Calculated properties

## aqueous-phase [SnF2(H2O)], distorted trigonal pyramidal, singlet
ωB97M-V/SMD//B3LYP-D4 with no outer waters results
IAO-derived charge on the tin atom: 1.26 e
average IAO charge per F ligand: -0.71 e
net charge on the water ligand from IAO population analysis: 0.16 e
intrinsic atomic orbital (IAO) charge of the most positive hydrogen: 0.437 e

## aqueous species Sn(NH3)(H2O)5²⁺, distorted pentagonal pyramidal, singlet
ωB97M-V/SMD//B3LYP-D4 with no outer waters results
IAO-derived charge on the tin atom: 1.16 e
intrinsic atomic orbital charge on the ammonia ligand: 0.28 e
IAO group charge averaged over the water ligands: 0.11 e
intrinsic atomic orbital (IAO) charge of the most positive hydrogen: 0.427 e